{"compound": "SiSO", "space_group": "I212121", "method": "r2SCAN", "average distance from O to its 2 nearest neighbors [Å]": 1.634}